Computed values

compound  case  functional  remark  F 1s BE (vs. E<sub>vac</sub> of the adsorbate-free surface, one-point calibration to experiment) [eV]
monoclinic HfO<sub>2</sub>(-111) fluorinated to 18.3 F atoms/nm²  F atom (bonded to W; F-W 1.82 Å) of intact adsorbed WF6, coverage 0.76 per nm²  HSE06 ΔSCF on r2SCAN+rVV10 geometries  its lab check passed, but had no case like this; the surface is metastable, as it has a lower form; a bond of the surface opens; less sure, as electrons probably drifted into a level that the hole pulls down  693.95